DFT results

- zinc-blende CdTe (F-43m): derived from r²SCAN+rVV10 and from the RPA on formation and cohesion (on r²SCAN's orbitals) −ΔHf per unit volume (RPA) 2.43 kJ/cm³